First-principles data

| compound | space group | case | method | remark | result |
|---|---|---|---|---|---|
| the reaction Al(CH3CH(CH2)CH3)(hfac)* → Al(CH3CH(CH2)CH3)* + hfac* on Al-terminated θ-CuAl2(001) | - | hfac: hexafluoroacetylacetonate | optB88-vdW//rev-vdW-DF2 | this method puts whole depositions too far uphill; the surface itself rearranges | reaction energy at infinite separation of the adsorbed species 0.46 eV |
| alpha-quartz SiO2 | - | (H_i–Ge_Si) defect complex, charge 0, spin 1/2, about C1 symmetry, nucleus: O with 1 Si at 1.62 Å and 1 Ge at 1.76 Å, 1.76 Å from the atom with the most spin | r²SCAN on HSE06 geometries | this charge is never the stable one; in a test radical the isotropic part was over 25% off the all-electron value | Fermi contact hyperfine coupling a_iso of ¹⁷O -58.1 MHz; anisotropic ¹⁷O hyperfine coupling constant b (A∥ = a + 2b) -21.9 MHz |
| splitting of chemisorbed CH3CH into adsorbed CH3C and a hydrogen adatom on Si-terminated NiSi2(111) | - | - | RPBE//rev-vdW-DF2 | not checked against measurements | reaction energy at infinite separation of the adsorbed species 0.51 eV |
| Al3Nb | I4/mmm | niobium-on-aluminum-site plus aluminum monovacancy pair, D022 structure | r²SCAN + transition-state theory with r²SCAN vibrations | this method missed its lab check on diffusion in compounds; uses lower magnetic states in which it wasn't relaxed | log10 Dd ∥ c (defect diffusivity in cm²/s, T = 300 °C) -16.9 |
| surface reaction WH(ads) → W(ads) + H(ads) on W(110) | - | - | r²SCAN+rVV10//rev-vdW-DF2 | the same calculation in rev-vdW-DF2 missed its lab check | activation energy from the adsorbed reactant 0.08 eV |
| the gas-phase reaction InMe2(NHEt) → InMe2 + NHEt | - | - | a collision-limit estimate on r²SCAN-D4//PBE0-D3(BJ) | not checked against measurements | log₁₀ of the upper-bound high-pressure-limit rate coefficient in s⁻¹ at 200 °C -10.1; log₁₀ of the upper-bound high-pressure-limit rate coefficient in s⁻¹ at 300 °C -5.0; log₁₀ of the upper-bound high-pressure-limit rate coefficient in s⁻¹ at 400 °C -1.4 |
| acac* + O* → CH3C(O)CHC(CH2)O* + OH* on the Rh(211) surface | - | acac: acetylacetonate | rev-vdW-DF2 | this method missed its lab check; a lower path, on which other bonds change too, may exist; the barrier may be too low, as DFT didn't follow the whole path | energy barrier measured from the isolated adsorbed reactants 0.90 eV |
| MnP-type NiSi | Pnma | H interstitial migration, path: the lowest for long-range travel along one line | DFT-PBEsol | not checked against measurements | migration barrier at a hydrostatic volumetric strain of -1.5% 0.375 eV; migration barrier at a hydrostatic volumetric strain of +1.5% 0.320 eV; activation energy for migration under -2% biaxial strain in the (001) plane 0.312 eV; activation energy for migration under +2% biaxial strain in the (001) plane 0.363 eV; migration energy at -1% strain under uniaxial stress along [100] 0.325 eV; migration energy at +1% strain under uniaxial stress along [100] 0.367 eV |
| H-passivated Si(111) (initially one H per top-layer Si) with HF added at a coverage of 0.9 nm⁻² | - | recoil ejection of F from the surface, kick along the outward normal to the F atom, which has 1 F-Si bond to the surface and is outermost, 1.15 nm² cell at 0 K, one trajectory after a recoil of 6.616 eV | r²SCAN molecular dynamics | - | F kinetic energy perpendicular to the surface at 6.88 fs 5.02 eV; F kinetic energy perpendicular to the surface at 15.16 fs 3.21 eV; F kinetic energy perpendicular to the surface at 24.16 fs 2.08 eV; F kinetic energy perpendicular to the surface at 36.16 fs 1.39 eV; F kinetic energy perpendicular to the surface at 51.16 fs 1.00 eV; F kinetic energy perpendicular to the surface at 67.66 fs 0.81 eV |
| low-density amorphous InGaZnO4 (5.24 g/cm³) | - | O atom (bonded to 2 In and 1 Zn; 3.68 Å from the defect) at an O vacancy holding one H (charge -1; as H on metal; the missing O was bonded to 2 Ga and 1 Zn; nearest metals Ga at 1.4 Å, Ga at 1.4 Å, Zn at 1.9 Å, Ga at 3.8 Å and In at 3.8 Å) | LAK on r²SCAN geometries | such values missed their lab check; a learned potential made the glass; metals trap two of the electrons, and in HSE06 such forms are almost never as stable as charge +1 | C_Q(¹⁷O) 4.25 MHz |
| polar orthorhombic Hf0.5Zr0.5O2 (space group 29) with cation-site Al at 6.25% and compensating O vacancies on 1.56% of the O sublattice | - | (001) film at +1% biaxial strain, one quasi-random Hf15Zr15Al2O63 cell | r²SCAN+rVV10 | - | average QTAIM atomic charge of Al 2.59 e; average QTAIM atomic charge of Hf 2.73 e; average QTAIM atomic charge of Zr 2.69 e; average QTAIM atomic charge of O -1.37 e |
| cleavage of the Ge-H bond in GeH(GeH3)2-H (Ge cluster model) by aqueous OH⁻ | - | 1 further explicit water, etchant at 1 mol/L, direct path with no adduct | ωB97M-V/SMD//B3LYP-D4 | this method missed its lab check; with so few waters the separated reactants lie too high, so the etchant seems too reactive; ωB97M-V's barriers for Ge and SiGe are far above those from measured etch rates | ΔG‡ at 25 °C (maximum rise in G from the reactants or any prior minimum) 99.8 kJ/mol; decadic logarithm of the Eyring–Polanyi rate per bond in s⁻¹ at 25 °C with etchant at 1 mol dm⁻³ -4.7; dilute-limit log k at 25 °C (k = second-order Eyring rate constant per bond in M⁻¹ s⁻¹) -4.7 |
| bare Ru(0001) surface | - | reaction [C4H9S]* + MoO2Cl2 → Cl* + [C4H9S]MoO2Cl* at a full inhibitor layer of butanethiol (bound by BuSH → C4H9S* + ½ H2; 5.7 per nm²), 1.57 nm² cell | rev-vdW-DF2//r²SCAN+rVV10 | not checked against measurements; from a constrained structure, not a true saddle; the top may be a constrained point on the way into the layer | energy of the transition state with respect to the separated reactants 2.23 eV |
| amorphous In-Ga oxide (In:Ga = 1:1) | - | In atom (bonded to 5 O; 3.65 Å from the defect) at an O vacancy (charge +2; the missing O was bonded to 1 In and 2 Ga; nearest metals In at 2.1 Å, Ga at 2.2 Å, Ga at 2.3 Å, Ga at 2.7 Å and Ga at 3.2 Å) | DFT-r2SCAN | such values missed their lab check, which had only other elements; a learned potential made the glass; includes a lasting rearrangement of the glass | indium-115 quadrupolar coupling C_Q 145 MHz; EFG asymmetry parameter η 0.71 |
| elementary step CH3C(O)NCH2* + O* → CH3C(O)NCH* + OH* on Co(0001) | - | - | RPBE//rev-vdW-DF2 | - | energy barrier measured from the isolated adsorbed reactants 1.13 eV |
| YAl3N4 | Cm | C on Al's site, an ordered alloy, on the 2a site with 4 N neighbours at a mean 1.96 Å | G₀W₀@r²SCAN + r²SCAN relaxation energies | the host's gap may be too narrow; not converged with the cell's size; not checked against measurements | (+/-) level relative to the valence band maximum 2.66 eV |
| the gas-phase dissociative electron attachment e⁻ + Zn(NHtBu)2 → Zn(NHtBu)⁻ + NHtBu | - | - | r²SCAN-D4//ωB97X-D3(BJ) | not checked against measurements | reaction threshold energy from thermochemistry at 0 K 1.98 eV |
| an extra Ga atom in amorphous Si3N4 | - | mean over cells' lowest sites | HSE06 on r²SCAN geometries | not checked against measurements; a learned potential made the glass; the guest binds to a flaw of the glass in some cells | (3+/+) level relative to the valence band maximum 1.37 eV |
| SiCl3CH3 on Ru/Si-terminated RuSi(110) (CsCl prototype) | - | - | rev-vdW-DF2 | - | minimum bond length from adsorbed-species chlorine to surface ruthenium 2.81 Å; length of the C–H bond in the adsorbed state 1.10 Å; length of the C–Si bond in the adsorbed state 1.84 Å; maximum Si–Cl bond distance in the adsorbate 2.08 Å |
| Ni(CH3NC(CH3)NCH2)(Me-amd) adsorbed on Ni-terminated δ-Ni2Si(100) (axes b < a < c) | - | Me-amd: N,N'-dimethylacetamidinate | rev-vdW-DF2 | this method missed its lab check | formation energy relative to Ni(s), CH4(g), NH3(g) and H2(g) 6.51 eV |
| reaction of HCl with GeH2(SiH3)2 in water to give GeH2Cl(SiH3) and SiH4 | - | undissociated molecules at 1 mol/L in pure water, no explicit solvent | ωB97M-V/C-PCM//B3LYP-D4 | checked against only a few measurements | ΔrG(25 °C) -52.3 kJ/mol |
| OsGe2 | C2/m | r2SCAN structure, axes b < c < a | LAK + Boltzmann transport with a constant mean free path | the same calculation in r2SCAN missed its lab check; its Fermi surface is small, so slight doping could change this greatly; it has a gap, or nearly one, in some functional, so may be no metal; a component's sign depends on the scattering that is assumed; so anisotropic that a polycrystal's value can lie far from the mean | direction-averaged ordinary low-field Hall coefficient RH at 295 K (negative for electrons) -29.0 ×10⁻¹⁰ m³/C |
| monoclinic HfO2(-111) hydroxylated to 2.3 bridged and 2.3 terminal OH groups/nm² | - | C atom (bonded to 2 H, C and S) of intact adsorbed HexSH, coverage 0.76 per nm² | r²SCAN on r²SCAN+rVV10 geometries | - | C Bader charge (ground state) -0.04 e; final-state Bader charge of C, including the core-hole charge -1.06 e; change in adsorbate Bader electron population from the ground state to the core-hole state (overestimates electron transfer) 0.14 |
| La_i in amorphous La2O3 | - | charge +3, mean over cells | DFT-r2SCAN | a learned potential made the glass | Bader charge of La at the start of migration 2.07 e; total magnetisation at the starting point of the migration path 0 μ_B; minimum La–neighbour separation at the beginning of the migration path 2.34 Å; glass strain energy at the initial minimum of the migration path 4.15 eV |
| amorphous In-Ga-Zn oxide (In:Ga:Zn = 4:2:3) | - | O atom (bonded to 2 In and 1 Zn; 3.27 Å from the defect) at interstitial H (charge +1; as a hydroxyl; nearest metals Zn at 2.4 Å, In at 2.4 Å, In at 2.7 Å, In at 2.8 Å and In at 3.0 Å) | LAK on r²SCAN geometries | such values missed their lab check; a learned potential made the glass | C_Q(¹⁷O) 4.42 MHz |
| dissociative electron attachment to gas-phase Ge(NH2)2 producing Ge(NH2)⁻ and NH2 | - | - | ωB97M-V//ωB97X-D3(BJ) | not checked against measurements | reaction threshold energy from thermochemistry at 0 K 3.44 eV |
| InP | F-43m | substitutional C on the In site at the (111) intrinsic stacking fault, charge +1, relative to its site in the bulk on the polar fault's lower-energy side | r²SCAN (VASP) | not checked against measurements; uncertain by about 0.005 eV from the potential step across the fault | segregation energy in a hexagonally stacked layer 0.4 Å from the fault centre towards the cation face 0.032 eV; relative defect energy ΔE at a hexagonal (h) site 3.0 Å from the fault mid-plane towards the anion-polar face 0.100 eV; site energy at 3.9 Å from the fault center toward the cation face (cubic stacking) -0.027 eV; site energy at 10.7 Å from the fault center toward the cation face (cubic stacking) 0.001 eV |
| the gas-phase reaction In(NEtMe)3 → In(NHMe)(NEtMe)2 + C2H4 | - | - | r²SCAN-D4//PBE0-D3(BJ) | not checked against measurements | ΔH‡ (298 K), one step 235.2 kJ/mol |
| a-InZnO (In:Zn = 1:5) | - | O atom (bonded to 2 In and 1 Zn; to 2 In and 2 Zn without the defect; 2.70 Å from the defect) at interstitial H (charge -1; as H on metal; nearest metals Zn at 1.6 Å, Zn at 1.7 Å, Zn at 2.7 Å, Zn at 2.7 Å and Zn at 2.8 Å) | LAK on r²SCAN geometries | such values missed their lab check; a learned potential made the glass; usually not the lowest form at this charge; the sign means little, as η is near 1 | C_Q(¹⁷O) 4.12 MHz |
| YAuPb | F-43m | r2SCAN structure | DFT-PBEsol | its Fermi surface is small, so slight doping could change this greatly; it has a gap, or nearly one, in some functional, so may be no metal | Fermi velocity averaged over the Fermi surface 2.49 ×10⁵ m/s |
| gaseous SnH2(PMe3)⁻ | - | doublet, in loosely held pieces, anion of: dihydrido(trimethylphosphine)tin | ωB97X-D3(BJ) | - | Sn Hirshfeld charge -0.50 e; Hirshfeld spin population on the Sn atom 0.91 |
| fluorinated silicate glass (SiOF) containing 7 at.% F (Si36F8O68 cell) | - | reaction Si-O + H2 → Si-H + H-O of one molecule with one Si-O bond, at one 1.62 Å bond picked as typical, with the attacked Si bonded to 4 O, and the leaving O to 2 Si at an angle of 128° to the bond, in the product | r²SCAN+rVV10 | the glass is a bond-switching model | Si–O distance (attacked atom to leaving atom) 3.66 Å; distance between the attacked Si and the attacking H of the molecule 1.44 Å; distance of the transferred hydrogen from the incoming molecule's attacking hydrogen 2.87 Å; distance between the leaving-group oxygen and the transferring hydrogen 0.97 Å |